Computed values

DFT-r2SCAN predicts that the Al<sub>2</sub>SiO<sub>2</sub>N<sub>2</sub> (001) surface (P4<sub>1</sub>22) has a surface energy of 2.09 J/m2.